compound; case; theory; remark; mean tilt of the tails from the surface normal [degrees]
bare tetragonal W2N(001), of the β-Mo2N type; ordered monolayer of the amine C12H27N (R-NH2 → RNH2*, R = dodecyl), 3.64 molecules per nm², 2 per cell; rev-vdW-DF2; "this kind of calculation missed its lab check; such tilts were far too large"; 50
bare Ir(111); ordered monolayer of the phosphonic acid C12H11O3P (R-PO(OH)2 → RPO3H* + ½ H2, R = biphenyl-4-yl), 4.49 molecules per nm², 2 per cell; rev-vdW-DF2; "this kind of calculation missed its lab check; such tilts were far too large"; 16.5
clean aluminum (111) surface; ordered monolayer of the phosphonic acid C18H39O3P (R-PO(OH)2 → RPO3* + H2, R = octadecyl), molecular coverage 4.15 nm⁻², 2 per periodic cell; rev-vdW-DF2; "this kind of calculation missed its lab check; such tilts were far too large"; 43.5
bare NiAl(110); ordered monolayer of the alcohol C12H26O (R-OH → RO* + ½ H2, R = dodecyl), 3.46 molecules per nm², 2 per cell; rev-vdW-DF2; "this kind of calculation missed its lab check; such tilts were far too large"; 50.5
bare ZrN(100); ordered monolayer of the phosphonic acid C6H7O3P (R-PO(OH)2 → RPO3H* + ½ H2, R = phenyl), 3.82 molecules per nm², 2 per cell; rev-vdW-DF2; "this kind of calculation missed its lab check; such tilts were far too large"; 35
α-Al2O3 (surface orientation (1-102), no adsorbates); ordered monolayer of the sulfonic acid C8H18O3S (R-SO3H → RSO3* + H*, R = octyl, H* on a surface anion), molecular coverage 2.74 nm⁻², 2 per periodic cell; rev-vdW-DF2; "this kind of calculation missed its lab check; such tilts were far too large"; 61
hexagonal 4H-SiC(0001) with one OH per top-layer Si; ordered monolayer of the silanetriol C11H26O3Si (O-H* + R-Si(OH)3 → O-Si(OH)2R* + H2O, R = undecyl), molecular coverage 3.49 nm⁻², 2 per periodic cell; rev-vdW-DF2; "this kind of calculation missed its lab check; on the hexagonally stacked one of this polytype's two terraces; such tilts were far too large; the silanes aren't cross-linked"; 49
clean gold (111) surface; ordered monolayer of the carboxylic acid C8H8O2 (R-COOH → RCOO* + ½ H2, R = benzyl), molecular coverage 3.92 nm⁻², 2 per periodic cell; rev-vdW-DF2; "this kind of calculation missed its lab check; such tilts were far too large; without the herringbone reconstruction"; 68
bare RuAl(110); ordered monolayer of the phosphonic acid C8H19O3P (R-PO(OH)2 → RPO3H* + ½ H2, R = octyl), 3.19 molecules per nm², 2 per cell; rev-vdW-DF2; "this kind of calculation missed its lab check; r2SCAN+rVV10's magnetism here may be an artefact; such tilts were far too large"; 59
clean rhodium (111) surface; ordered monolayer of the phosphonic acid C10H6F17O3P (R-PO(OH)2 → RPO3H* + ½ H2, R = 1H,1H,2H,2H-perfluorodecyl), molecular coverage 3.22 nm⁻², 2 per periodic cell; rev-vdW-DF2; "this kind of calculation missed its lab check; such tilts were far too large"; 39
clean silver (111) surface; ordered monolayer of the thiol C12H23F3S (R-SH → RS* + ½ H2, R = 12,12,12-trifluorododecyl), molecular coverage 3.97 nm⁻², 2 per periodic cell; rev-vdW-DF2; "this kind of calculation missed its lab check; without the metal adatoms that real thiolates bind; such tilts were far too large"; 47
silanol-terminated alpha-quartz SiO2(0001) (9.7 OH nm⁻², all geminal); ordered monolayer of the aminosilane C10H16F9NSi (O-H* + R-SiMe2(NMe2) → O-SiMe2R* + HNMe2, R = 1H,1H,2H,2H-perfluorohexyl), molecular coverage 1.95 nm⁻², 2 per periodic cell; rev-vdW-DF2; "this kind of calculation missed its lab check; such tilts were far too large"; 51